With DFT-PBE, we obtain for Sc₄InAl₃N₈ (space group C2/m, no. 12) a shortest Al–X distance (X in the first shell) of 2.060 Å and a longest Al bond length in the first coordination shell of 2.310 Å.
With DFT-PBEsol, we obtain for Sb₂RuAlO₆ (space group C2/m, no. 12) a shortest Al–X distance (X in the first shell) of 1.826 Å and a longest Al bond length in the first coordination shell of 1.965 Å.
Calculations on Sc₃AlN₄ (space group P2₁/m, no. 11) with DFT (r2SCAN) yield a shortest Al–X distance (X in the first shell) of 2.099 Å and a longest Al bond length in the first coordination shell of 2.192 Å.
With DFT-PBE, we obtain for ScAl₃O₆ (space group Cm, no. 8) a shortest Al–X distance (X in the first shell) of 1.772 Å and a longest Al bond length in the first coordination shell of 2.160 Å.
Calculations on Al₂Ga₂SiO₈ (space group C2/m, no. 12) with DFT-PBEsol yield a shortest Al–X distance (X in the first shell) of 1.858 Å and a longest Al bond length in the first coordination shell of 1.992 Å.
Calculations on InAlN₂ (space group Cm, no. 8) with DFT (r2SCAN) yield a shortest Al–X distance (X in the first shell) of 1.873 Å and a longest Al bond length in the first coordination shell of 1.991 Å.
Calculations on InAlGa₂As₂Bi₂ (space group Pm, no. 6) with DFT-PBEsol yield a shortest Al–X distance (X in the first shell) of 2.474 Å and a longest Al bond length in the first coordination shell of 2.726 Å.
With DFT-PBE, we obtain for InGaAl2N4 (space group Cm) a shortest Al–X distance (X in the first shell) of 1.883 Å and a longest Al bond length in the first coordination shell of 1.980 Å.
With DFT-PBEsol, we obtain for Ga₆AlAs₆Sb (space group Cm, no. 8) a shortest Al–X distance (X in the first shell) of 2.451 Å and a longest Al bond length in the first coordination shell of 2.604 Å.
With DFT-PBE, we obtain for Ga₃AlO₆ (space group Cm, no. 8) a shortest Al–X distance (X in the first shell) of 1.888 Å and a longest Al bond length in the first coordination shell of 2.048 Å.
Calculations on RhCu₃Al₈ (space group C2, no. 5) with DFT (LDA) yield a shortest Al–X distance (X in the first shell) of 2.518 Å and a longest Al bond length in the first coordination shell of 3.227 Å.
With DFT-PBEsol, we obtain for Pt₂Al₉ (space group P2₁/c, no. 14) a shortest Al–X distance (X in the first shell) of 2.512 Å and a longest Al bond length in the first coordination shell of 3.193 Å.
With DFT-PBEsol, we obtain for AuAlTi₂O₆ (space group Pmm2, no. 25) (external pressure of 15 GPa) (remark: doubtful) a shortest Al–X distance (X in the first shell) of 1.732 Å and a longest Al bond length in the first coordination shell of 1.842 Å.